Calculated properties

r2SCAN+U gives Ba2TiVO6 [I4mm] a shear modulus G of 87 GPa and a tensile modulus of 213 GPa.